Calculated properties

ωB97M-V/C-PCM//B3LYP-D4 predicts that Ge–Si hydrolysis (cluster: GeH(SiH₃)(OH)-SiH₃, model for: SiGe, reagent and solvent: water) (extra explicit H2O: 3, medium: pure water, mechanism: direct with no adduct, not the lowest path found) (remark: this method missed its lab check; rough, as a constrained structure stands in for a saddle; ωB97M-V's barriers for Ge and SiGe are far above those from measured etch rates) has a Gibbs free energy barrier at 25 °C (largest rise from the reactants or any preceding minimum) of 181.7 kJ mol⁻¹.
HISS gives an O vacancy near the interface of Al2O3 on Al0.25Ga0.75N(0001) (1.1 Å into the amorphous Al2O3 from interface 2, the N face, (000-1), of Al0.25Ga0.75N against Al2O3, at a site bonded to 3 Al, Fermi level at the VBM of Al0.25Ga0.75N, against O2 molecules) (remark: one site in one model; the defect moves or rebonds away from this site; not checked against measurements) a formation energy for a defect charge of +1 of 4.36 eV, a formation energy for a defect charge of 0 of 6.31 eV and a formation energy for a defect charge of -1 of 10.80 eV.
rev-vdW-DF2 gives adsorbed layer of Cl atoms on Al/Rh-terminated RhAl(110) (slab area 1.01 × 10⁻¹⁴ cm² per cell) (remark: not checked against measurements) a mean reaction energy per adsorbate for forming the adlayer from Cl₂(g), at 1.0 nm⁻² of -2.13 eV, a mean reaction energy per adsorbate for forming the adlayer from Cl₂(g), at 3.0 nm⁻² of -2.15 eV, a mean reaction energy per adsorbate for forming the adlayer from Cl₂(g), at 4.0 nm⁻² of -2.18 eV, a mean reaction energy per adsorbate for forming the adlayer from Cl₂(g), at 5.9 nm⁻² of -2.07 eV, a mean reaction energy per adsorbate for forming the adlayer from Cl₂(g), at 6.9 nm⁻² of -1.99 eV and a mean reaction energy per adsorbate for forming the adlayer from Cl₂(g), at 7.9 nm⁻² of -1.96 eV.
PBE0-D3(BJ) gives gaseous CHI3 a r(C-H) between the central atom and the ligand of 1.083 Å, a r(C-I) between the central atom and the ligand of 2.129 Å, an IAO net atomic charge on the central carbon atom of -0.56 e and an atoms-in-molecules (AIM) charge of the central C atom of -0.50 e.
transition-state theory on rev-vdW-DF2//r2SCAN+rVV10 predicts that the reaction O-H* + HfCl4 → O-HfCl3* + HCl at a full inhibitor layer of bis(dimethylamino)dimethylsilane (bound by SiMe2(NMe2)2 + H* → SiC4H12N* + C2H7N; 3.1 per nm²) on amorphous Ta2O5 with 4.7 OH per nm² (1.27 nm² cell, gas at 10 Pa) (remark: not checked against measurements; an unconfirmed saddle; one patch of a glass that a learned potential made; the slab has a lower form; with estimated vibrations) has an activation energy for reaction out of the adsorbed state from the Arrhenius equation at 250 °C of 1.44 eV, a log10 of the rate constant from the adsorbed state in s⁻¹ at 250 °C of -3.1 and a log10 of the reaction probability at 250 °C of -16.9.
collision theory for hard spheres 5 Å across gives the oxidative addition reaction Rh(acac)(g) + HI(g) → RhH(acac)I(g) (acac: acetylacetonate) (remark: not checked against measurements; no saddle was found, and the real rate may be far lower; one step's saddle wasn't found in DFT; needs a change of spin, so may be far slower; may be far slower at low pressure) a log10 of the upper limit to the high-pressure rate constant (cm³ molecule⁻¹ s⁻¹) for the singlet pathway at 100 °C of -9.6, a log10 of the upper limit to the high-pressure rate constant (cm³ molecule⁻¹ s⁻¹) for the singlet pathway at 200 °C of -9.6, a log10 of the upper limit to the high-pressure rate constant (cm³ molecule⁻¹ s⁻¹) for the singlet pathway at 300 °C of -9.5 and a log10 of the upper limit to the high-pressure rate constant (cm³ molecule⁻¹ s⁻¹) for the singlet pathway at 400 °C of -9.5.
ωB97M-V/SMD//B3LYP-D4 with 12 explicit outer waters plus a DLPNO-CCSD(T) correction found without them predicts that [Si(C₆H₆O₇)(OH)₃]⁻ = [Si(C₆H₅O₇)(OH)₃]²⁻ + H⁺ (aqueous) (ligand, in any protonation state: citrate) (remark: the same calculation in ωB97M-V/SMD missed its lab check; the method's mean absolute error on like measurements is 1.9 log units) has an acid dissociation exponent at 25 °C of 3.5.
scalar-relativistic ωB97M-V predicts that a pair of neutral Li and Sc atoms in vacuum (lowest electronic state found, relative to the separated-atom limit) (remark: not checked against measurements) has a potential energy of interaction with the atoms 0.07 Å apart of 8113.4 eV, a potential energy of interaction with the atoms 0.1 Å apart of 4819.7 eV, a potential energy of interaction with the atoms 0.125 Å apart of 3405.3 eV, a potential energy of interaction with the atoms 0.15 Å apart of 2535.3 eV, a potential energy of interaction with the atoms 0.2 Å apart of 1548.0 eV and a potential energy of interaction with the atoms 0.25 Å apart of 1010.3 eV.
transition-state theory on r2SCAN+rVV10 gives the reaction Si-CH3 + H2 → Si-H + CH4 of one molecule with one Si-CH3 bond in Si₄₀C₄₄H₆₀ model of a-SiC:H at 42 at% H (at a representative 1.88 Å Si–C bond, with the attacked Si coordinated by 4 C, and the leaving C by 3 H and 1 Si at 109°, 112° and 113° to that bond) (remark: not checked against measurements; the glass is a bond-switching model; other bonds change too; no tunnelling or back reaction) a log10 of the pre-exponential factor in s⁻¹ at 25 °C, including the zero-point contribution of 11.8, a log10(k/s⁻¹) at 400 °C, with the molecule already next to the bond of -8.7, a common logarithm of the rate per bond in s⁻¹ at sorption equilibrium with 1 bar of gas at 400 °C of -15.7, a log10 of the pre-exponential factor in s⁻¹ at 400 °C, including the zero-point contribution of 11.7, a log10(k/s⁻¹) at 900 °C, with the molecule already next to the bond of -0.2 and a common logarithm of the rate per bond in s⁻¹ at sorption equilibrium with 1 bar of gas at 900 °C of -6.2.
LAK + Landauer transport predicts that Sn substituting for Ni at the Σ3 (112)[1-10] symmetric tilt grain boundary in CsCl-type NiAl (solute coverage 1.24 atoms/nm²) (remark: the same calculation in r2SCAN missed its lab check on pure metals' clean boundaries; may not be converged) has a solute-induced increase in specific grain boundary resistance of 0.063 fΩ m², an ASR (area-specific resistance) of 0.369 fΩ m², a mean probability of electron backscattering at the interface of 27.8 % and a Landauer conductance divided by cross-sectional area of 0.7543 ×10¹⁵ S/m².
RPBE + a Boltzmann size-effect model gives ε-NiIn in P6/mmm (averaged over orientations, single crystal with fully diffuse surfaces) (remark: not checked against measurements; its bulk resistivity comes from a calculation that missed its lab check) a thin-film resistivity at 295 K and 5 nm thickness of 48.5 μΩ cm, a thin-film resistivity at 295 K and 10 nm thickness of 35.1 μΩ cm, a thin-film resistivity at 295 K and 20 nm thickness of 27.6 μΩ cm and a thin-film resistivity at 295 K and 50 nm thickness of 22.8 μΩ cm.
HSE06 gives interstitial F next to Ge at the In position in bixbyite indium sesquioxide (charge +1, spin 1/2, on the In site with 6 O at a mean 2.18 Å, about C1 symmetry, nucleus: O with 1 Ge at 1.89 Å and 2 In at 2.29 to 2.37 Å, with the most spin) (remark: a lower, rearranged state exists) a ¹⁷O isotropic hyperfine coupling constant of -51.9 MHz, an axial component of the ¹⁷O hyperfine tensor, (A∥ − A_iso)/2 of -125 MHz, an eQV_zz/h at the ¹⁷O nucleus of -11.9 MHz, a quadrupole asymmetry parameter of 0.50, a local spin population from Voronoi analysis of 0.811 electrons and a PAW-sphere s spin population of the atom of 0.012 electrons.